DFT results

CuAl3 (C2/m) by BEEF-vdW → density of states within about 0.2 eV of the Fermi energy 0.352 states/eV per atom, avg. Fermi velocity v<sub>F</sub> 11.11 10⁵ m/s
Ta<sub>2</sub>WNb<sub>2</sub> (I4mm) by GGA-PBEsol → ρ(300 K) 12.7 uOhm cm
CdHg3Te3Se (Cm) by HISS → computed E<sub>gap</sub> 0.59 eV
ScZnRhO<sub>4</sub> (Imma) by GW (G0W0 from PBE) → computed direct gap E<sub>g</sub>,dir 1.842 eV
TaGaSeCl<sub>4</sub> (C2), -3% strain along the [100] axis, no transverse cell relaxation by r2SCAN+rVV10 (remark: without LO-TO splitting) → highest optical phonon frequency at Γ 367 cm⁻¹
Cd<sub>2</sub>AlPN<sub>4</sub> (Pmn2<sub>1</sub>) by r²SCAN → formation energy from the elements -0.56 eV atom⁻¹
VRh (Pm-3m), lattice fixed to that of VCo by GGA-PBEsol (remark: doubtful) → density of states within about 0.2 eV of the Fermi energy 1.506 states/eV per atom
CuAl2SbSe2 (I-4m2) by r²SCAN → volume per atom 24.1 Å3/atom
Rb<sub>4</sub>SiCN<sub>4</sub> (C2/m), lattice fixed to that of K<sub>4</sub>SiCN<sub>4</sub> by GGA-PBEsol → low-frequency dielectric constant 7.3
AlRh<sub>6</sub>Si<sub>4</sub> (P-6m2) by r²SCAN → computed E<sub>gap</sub> 0.00 eV
NbAuLi (Cmme), under an applied pressure of 9 GPa by GGA-PBEsol → density of states within about 0.2 eV of the Fermi energy 0.509 states/eV per atom
Cd<sub>2</sub>SiS<sub>4</sub> (I-42m), lattice fixed to that of Hg<sub>2</sub>SiS<sub>4</sub> by DD-r2SCANH → computed E<sub>gap</sub> 3.96 eV